Compound & Case & Theory & Remark & Result \\
\hline
Hf$_2$Si$_2$O$_5$N$_2$ (amorphous) & one triplet O2 molecule, diffusion bottleneck in a single cell, its center 1.77 Å from the closest atom of the guest-free glass, closest contact d(O···O) = 2.32 Å & r²SCAN on r²SCAN+rVV10 geometries & not checked against measurements; a learned potential made the glass; bonds of the glass change; the search can miss sites where the gas takes an electron or reacts; for the intact gas, which may also react with the glass; what the saddle joins is unconfirmed; the top is approximate, as no saddle converged & gas permeation barrier, taken as the maximum insertion energy along the easiest path through the glass with respect to the free gas 2.97 eV; diffusion energy barrier ΔE$_{diff}$ (top of the easiest pathway through the glass, with the lowest-energy site as zero) 2.76 eV \\
SiO$_2$ glass of ordinary density modelled by the bond-switching method & one HF molecule, at one cell's bottleneck, in a ring of 8 Si and 8 O atoms, centred 1.98 Å from the nearest atom of the undisturbed glass, closest contact H to O 1.60 Å & PBE0-D3(BJ) on r²SCAN+rVV10 geometries & not checked against measurements; the glass is a bond-switching model & gas permeation barrier, taken as the maximum insertion energy along the easiest path through the glass with respect to the free gas 0.21 eV; diffusion energy barrier ΔE$_{diff}$ (top of the easiest pathway through the glass, with the lowest-energy site as zero) 0.70 eV \\
Si$_{28}$B$_{24}$N$_{54}$C$_8$H$_{10}$ model of amorphous SiBCN with 8 at.% hydrogen & one Xe atom, bottleneck of one cell, d(center–nearest atom) = 1.73 Å in the unperturbed host, guest–host d$_{min}$ = 2.35 Å for Xe···H & rev-vdW-DF2 on r²SCAN+rVV10 geometries & not checked against measurements; the glass is a bond-switching model; bonds of the glass change; what the saddle joins is unconfirmed; a structure isn't fully relaxed; the barrier is only a lower bound for its path; one of the path's saddles is unconfirmed, so the barrier may be too low & gas permeation barrier, taken as the maximum insertion energy along the easiest path through the glass with respect to the free gas 6.57 eV \\
MgAl$_2$O$_4$ (amorphous) & one H2 molecule, at one cell's bottleneck, in a ring of 2 Al, 2 Mg and 4 O atoms, centred 1.86 Å from the nearest atom of the undisturbed glass, closest contact H to O 1.84 Å & rev-vdW-DF2 on r²SCAN+rVV10 geometries & not checked against measurements; a learned potential made the glass & gas permeation barrier, taken as the maximum insertion energy along the easiest path through the glass with respect to the free gas 1.52 eV; diffusion energy barrier ΔE$_{diff}$ (top of the easiest pathway through the glass, with the lowest-energy site as zero) 1.55 eV \\
a-SiCN:H (21 at.% H, Si$_{46}$N$_{32}$C$_{26}$H$_{28}$) & one Ar atom, at one cell's bottleneck, in a ring of 10 Si, 6 C and 4 N atoms, centred 1.69 Å from the nearest atom of the undisturbed glass, closest contact Ar to H 2.24 Å & r²SCAN on r²SCAN+rVV10 geometries & not checked against measurements; the glass is a bond-switching model & gas permeation barrier, taken as the maximum insertion energy along the easiest path through the glass with respect to the free gas 1.06 eV; diffusion energy barrier ΔE$_{diff}$ (top of the easiest pathway through the glass, with the lowest-energy site as zero) 1.00 eV \\
TiSi$_2$O$_6$ (amorphous) & one HCl molecule, at one cell's bottleneck, in a ring of 1 Ti, 7 Si and 8 O atoms, centred 1.76 Å from the nearest atom of the undisturbed glass, closest contact H to O 1.69 Å & rev-vdW-DF2 on r²SCAN+rVV10 geometries & not checked against measurements; a learned potential made the glass; bonds of the glass change; for the intact gas, which may also react with the glass; counted from a lower form of the glass & gas permeation barrier, taken as the maximum insertion energy along the easiest path through the glass with respect to the free gas 2.25 eV; diffusion energy barrier ΔE$_{diff}$ (top of the easiest pathway through the glass, with the lowest-energy site as zero) 2.44 eV \\
InGaZnO$_4$ (amorphous) & one Ne atom, at one cell's bottleneck, in a ring of 2 Ga, 2 In, 1 Zn and 5 O atoms, centred 1.79 Å from the nearest atom of the undisturbed glass, closest contact Ne to O 2.31 Å & PBE0-D3(BJ) on r²SCAN+rVV10 geometries & not checked against measurements; a learned potential made the glass; bonds of the glass change & gas permeation barrier, taken as the maximum insertion energy along the easiest path through the glass with respect to the free gas 2.29 eV; diffusion energy barrier ΔE$_{diff}$ (top of the easiest pathway through the glass, with the lowest-energy site as zero) 1.67 eV \\
LaAlO$_3$ (amorphous) & one Ar atom, at one cell's bottleneck, in a ring of 1 Al, 4 La and 5 O atoms, centred 1.65 Å from the nearest atom of the undisturbed glass, closest contact Ar to O 2.60 Å & r²SCAN on r²SCAN+rVV10 geometries & not checked against measurements; a learned potential made the glass; bonds of the glass change & gas permeation barrier, taken as the maximum insertion energy along the easiest path through the glass with respect to the free gas 2.88 eV; diffusion energy barrier ΔE$_{diff}$ (top of the easiest pathway through the glass, with the lowest-energy site as zero) 1.79 eV \\
GeS$_2$ (amorphous) & one HF molecule, bottleneck of one cell, d(center–nearest atom) = 2.38 Å in the unperturbed host, guest–host d$_{min}$ = 2.01 Å for H···S & r²SCAN on r²SCAN+rVV10 geometries & not checked against measurements; a learned potential made the glass & gas permeation barrier, taken as the maximum insertion energy along the easiest path through the glass with respect to the free gas 0.05 eV; diffusion energy barrier ΔE$_{diff}$ (top of the easiest pathway through the glass, with the lowest-energy site as zero) 0.41 eV \\
In$_2$O$_3$ (amorphous) & one H2 molecule, at one cell's bottleneck, in a ring of 4 In and 4 O atoms, centred 1.42 Å from the nearest atom of the undisturbed glass, closest contact H to O 1.79 Å & r²SCAN+rVV10 & not checked against measurements; a learned potential made the glass; for the intact gas, which may also react with the glass & gas permeation barrier, taken as the maximum insertion energy along the easiest path through the glass with respect to the free gas 1.92 eV; diffusion energy barrier ΔE$_{diff}$ (top of the easiest pathway through the glass, with the lowest-energy site as zero) 1.93 eV; zero-point energy (ZPE) correction to the energy barrier for permeation 0.15 eV \\
GeSe$_2$ (amorphous) & one Ne atom, bottleneck of one cell, d(center–nearest atom) = 2.62 Å in the unperturbed host, guest–host d$_{min}$ = 2.84 Å for Ne···Se & r²SCAN+rVV10 & not checked against measurements; a learned potential made the glass & gas permeation barrier, taken as the maximum insertion energy along the easiest path through the glass with respect to the free gas 0.31 eV; diffusion energy barrier ΔE$_{diff}$ (top of the easiest pathway through the glass, with the lowest-energy site as zero) 0.44 eV; zero-point energy (ZPE) correction to the energy barrier for permeation 0.02 eV \\
GeSe (amorphous) & one H2 molecule, bottleneck of one cell, d(center–nearest atom) = 2.4 Å in the unperturbed host, guest–host d$_{min}$ = 2.49 Å for H···Se & PBE0-D3(BJ) on r²SCAN+rVV10 geometries & not checked against measurements; a learned potential made the glass; the top is approximate, as no saddle converged & gas permeation barrier, taken as the maximum insertion energy along the easiest path through the glass with respect to the free gas 0.23 eV; diffusion energy barrier ΔE$_{diff}$ (top of the easiest pathway through the glass, with the lowest-energy site as zero) 0.40 eV \\